Computed values

| crystal | symmetry | case | theory | remark | result |
|---|---|---|---|---|---|
| ordered Mg<sub>0.5</sub>Cd<sub>0.5</sub>S<sub>0.5</sub>Te<sub>0.125</sub>Se<sub>0.375</sub> | Imm2, No. 44 | - | r²SCAN+rVV10 | - | hole eff. mass (directional harmonic avg.) 0.446 m_0 |
| ordered In<sub>0.75</sub>Ga<sub>0.25</sub>Te<sub>0.25</sub>Se<sub>0.75</sub> | P3m1, No. 156 | As<sub>Se</sub> (site 1 of 3), 1 in 12 | PBE+D3(BJ) | doubtful: the moment doesn't fit the electron count, so bands are partly filled on this k-mesh | total spin moment m<sub>s</sub> of the cell 0.782 Bohr magnetons; largest atomic spin magnetic moment 0.067 Bohr magnetons |